r²SCAN+U gives Cs2VO(P2O7) [Pnma, orthorhombic] a hole effective mass along [001] of 6.4 m_0 and a hole effective mass along [010] of 11 m_0.